First-principles data

[ωB97M-V//ωB97X-D3(BJ)] gas-phase dissociation InMe(OH)2⁻ → InMe(OH) + OH⁻ (remark: not checked against measurements): dissociation energy at 0 K = 2.80 eV
[r2SCAN+rVV10] single Sn atom on freestanding monolayer 1H-WS2 with a V_W defect, at the saddle point for penetration through the sheet: distance from the sheet's mid-plane = 1.65 Å, Bader charge of Sn = 1.33 e, Hirshfeld moment of Sn = 0.00 μB, net spin moment = 0 μB, shortest Sn-S distance = 2.33 Å, deformation energy of the sheet = 1.79 eV
[DFT-r2SCAN] W (Im-3m), free-standing 0.45 nm thick (110) film, 2 atomic layers: relaxed interlayer spacing (layers 1 and 2 from the top) = 2.065 Å
[scalar-relativistic Hartree-Fock] single gas-phase pair of neutral Zn and Ru atoms, lowest state found, impact parameter b = 0, vs. Ecm (remark: not checked against measurements): distance of closest approach (at 1 eV) = 2.208 Å, distance of closest approach (at 3 eV) = 1.949 Å, distance of closest approach (at 10 eV) = 1.649 Å, distance of closest approach (at 30 eV) = 1.369 Å, distance of closest approach (at 100 eV) = 1.074 Å, distance of closest approach (at 300 eV) = 0.831 Å
[ωB97M-V//ωB97X-D3(BJ)] gaseous GeF3(OH), name: trifluoro(hydroxy)germane: Ge 4s share of the extra electron's orbital in the relaxed anion = 35 %, F 2p share of the extra electron's orbital in the relaxed anion = 28 %, Ge 4p share of the extra electron's orbital in the relaxed anion = 22 %, O 2p share of the extra electron's orbital in the relaxed anion = 7 %, share of the extra electron's orbital in the relaxed anion that lies outside the free atoms' occupied shells = 6 %, root-mean-square radius of the extra electron's orbital in the relaxed anion = 1.7 Å
[optB88-vdW//rev-vdW-DF2] AlBrI3(ads) → AlBrI2(ads) + I(ads) on Al-terminated Al3Ti(110) (remark: this method puts whole depositions too far uphill): reaction energy (each species adsorbed separately) = -0.87 eV
[scalar-relativistic r2SCAN] an isolated pair of neutral Cr and Os atoms, lowest electronic state found, positive if the Os end is positive: dipole moment (0.7 Å apart) = -1.91 D, dipole moment (0.8 Å apart) = -1.59 D, dipole moment (0.9 Å apart) = -1.56 D, dipole moment (1 Å apart) = -1.60 D, dipole moment (1.1 Å apart) = -1.78 D, dipole moment (1.2 Å apart) = -0.10 D
[DFT-HSE06] vacancy–substitutional complex V_Te–Hf_Mo in a freestanding 2H-MoTe2 sheet (remark: such sites, shapes and spins missed their lab check): net spin moment (charge +1) = 1 μB, distance from the Hf atom to its nearest neighbour, Te (charge +1) = 2.72 Å, Bader charge of the Hf atom (charge +1) = 1.68 e, distance from the Hf atom to its nearest neighbour, Te (charge 0) = 2.75 Å, Bader charge of the Hf atom (charge 0) = 1.69 e, net spin moment (charge -1) = 1 μB
[DFT-PBEsol] anatase TiO2 with 2 Sc for Ti and 2 F for O in 8 formula units, lowest arrangement found, stress-free, space group C2/m, the ideal anatase cell's axes a ≤ b, single domain at 0 K and fixed strain (remark: the same calculation in r2SCAN+rVV10 missed its lab check): permittivity between fields of ±1 MV/cm (along b) = 43.3, polarization induced by 1 MV/cm (along b) = 3.75 μC/cm², energy density stored at 1 MV/cm (along b) = 1.86 J/cm³
[HSE06 ΔSCF on r2SCAN+rVV10 geometries] clean m-HfO2(-111), surface Hf atom (bonded to 6 O, and to Xe of the adsorbate; 1.2 Å below the adsorbate-free surface's top heavy atom) beside reacted XeF2 (split into Xe (on Hf) and 2 × F (on Hf)), adsorbed at a surface density of 0.76 × 10¹⁴ per cm² (remark: its lab check passed, but had no case like this; other products may be lower; less sure for a transition metal in a compound): core-level Hf 4f7/2 binding-energy shift (relative to the substrate's own line) = 0.23 eV
[DFT-r2SCAN] InGaZnO4 in the amorphous state, O atom (bonded to 1 In, 1 Ga and 2 Zn; to 2 In and 1 Ga without the defect; 3.56 Å from the defect) at an O vacancy holding one H (charge -1; as H on metal; the missing O was bonded to 1 In and 3 Zn; nearest metals Zn at 1.7 Å, Zn at 1.9 Å, Zn at 2.6 Å, In at 3.1 Å and Ga at 3.3 Å) (remark: not checked against measurements; a learned potential made the glass; metals trap two of the electrons, and in HSE06 such forms are almost never as stable as charge +1; without the cell's charged background, about 0.2 eV higher per unit of positive charge; with the core hole its sign may differ): initial-state O 1s binding-energy shift (relative to its element's mean in the defect-free film) = -0.26 eV, initial-state O 1s binding-energy shift (relative to the same atom without the defect) = 0.30 eV
[RPBE//rev-vdW-DF2] surface reaction Nb(CH3)3Cl_ads → Nb(CH3)2Cl_ads + CH3_ads on NbSi2(10-12), Si termination (remark: this method puts whole depositions too far uphill; the surface itself rearranges): reaction energy (each species adsorbed separately) = -1.39 eV
[r2SCAN+rVV10] β-Si3N4(0001) with 6.0 NH2/nm² and 6.0 NH/nm², band of the bend of NH bonded to two Si (mixed with the Si-N stretch of NH2 bonded to Si; the 3rd highest in wavenumber of 3 such; one mode per cell) at the reacting site after the step N-H* + SiMe2(NMe2)2 → N-SiMe2(NMe2)* + HNMe2, cell area 1.5 nm² (remark: the product may have lower forms): share of the named motion in the band = 58 %
[DFT-HSE06] GaN (gallium(III) nitride), O–vacancy complex (O_N–V_Ga), lowest formation energy configuration for each q (remark: the spin is unsure; not checked against measurements): change in formation energy at a hydrostatic volume change of -1.5% (charge 0) = 40 meV, change in formation energy at a hydrostatic volume change of +1.5% (charge 0) = -56 meV, change in formation energy at -2% biaxial strain in the (001) plane (charge 0) = 56 meV, change in formation energy at +2% biaxial strain in the (001) plane (charge 0) = -182 meV, change in formation energy at -1% strain under uniaxial stress along [100] in the most favourable orientation (charge 0) = -7 meV, change in formation energy at +1% strain under uniaxial stress along [100] in the most favourable orientation (charge 0) = -37 meV
[DFT-r2SCAN] 4H-SiC:In (P63mc, [In] = 1.3×10²¹ cm⁻³, 2.78% of C sites), periodic array of neutral dopants, site beside 4 Si (hexagonal), at the undoped r2SCAN lattice, site symmetry 3m (remark: not checked against measurements; another form is close in energy, and other methods may prefer it): mean nearest-neighbor distance of In = 2.274 Å, shortest nearest-neighbor distance of In = 2.265 Å, longest nearest-neighbor distance of In = 2.277 Å, displacement of In from the lattice site = 0.05 Å, magnetic moment per dopant = 0.69 μB, mean nearest-neighbor distance of the replaced atom in the undoped host = 1.886 Å
[optB88-vdW//rev-vdW-DF2] Al(CH3CH(CH2)CH3) adsorbed on Al/Sc-terminated Al3Sc(111) (remark: the same calculation in rev-vdW-DF2 missed its lab check): formation energy (against Al(s), CH4(g) and H2(g)) = 1.67 eV